compound & space group & method & electron density-of-states effective mass [m_e] & CB effective density of states at 300 K [per cm³] & ΔE to next CB (same spin) [eV] & separation between the spin-up and spin-down conduction band minima [eV] & effective mass of holes [m_e] & DOS effective mass m*$_{DOS}$ (holes) [m_e] \\
\hline
monoclinic CrLi$_4$GeO$_6$ & C2 & r²SCAN+U & 4.2 & 2.2e+20 & 2.51 & 1.55 & 3.4 & 2.3 \\